Computed values

compound	symmetry	method	magnetic moment [μB/atom]	measured
IrCo3	Pmm2	BLYP	1.3	-
monoclinic Ca$_7$CoPb$_2$O$_{12}$ (calcium cobalt lead oxide)	C2	PBE+U	0.1	-
L21 MnCu$_2$In	-	DFT (r2SCAN)	1.0	saturation moment per atom 0.988 μB (Heusler, 0 K)
monoclinic Co$_2$SO$_5$	C2	DFT (r2SCAN)	0.0	-